Computed values

sodium niobium oxide in Pm-3m | r²SCAN | nearest neighbours (Nb–O) 1.97 Å | nearest neighbours (Na–O) 2.79 Å
Li4CrTi3S8 in Cm | r²SCAN | nearest neighbours (Cr–S) 2.41 Å | nearest neighbours (Ti–S) 2.42 Å | nearest neighbours (Li–S) 2.52 Å